Computed values

compound	method	remark	result
zinc migration along a Σ5 [001](310) symmetric tilt grain boundary of bcc-Mo	RPBE	the same calculation in r2SCAN missed its lab check	energy of the substitutional Zn above the most stable state of Zn there 0.00 eV; energy of the Zn interstitial or interstitialcy above the most stable state of Zn there 1.17 eV
Zn diffusion along the Σ17 (410)[001] symmetric tilt grain boundary in fcc Cu	GGA-PBEsol	the same calculation in r2SCAN missed its lab check	energy of the substitutional Zn above the most stable state of Zn there 0.00 eV; energy of the pair of substitutional Zn and a vacancy on Cu sites above the most stable state of Zn there 0.45 eV; energy of the Zn interstitial or interstitialcy above the most stable state of Zn there 0.34 eV